1. IrCo2Cu2Al (Imm2): GGA-PBEsol magnetization M 0.45 μ_B/atom
2. CrVMoN3 (P3m1), on the lattice of CrVZrN3: r²SCAN magnetization M 0.56 μ_B/atom